Computed values

formula & symmetry & case & method & remark & result \\
\hline
Ti4MoS5Se5 & P3m1 & - & DFT (r2SCAN) & doubtful: it includes the strain energy of another functional's geometry & ΔE$_{f}$ -1.24 eV atom⁻¹ \\
rhombohedral GaAlO$_{2}$ & R-3m & -2.4% uniaxial strain parallel to [1-100] & hybrid DFT (HSE06) & without LO-TO splitting & top zone-centre optical mode 739 1/cm \\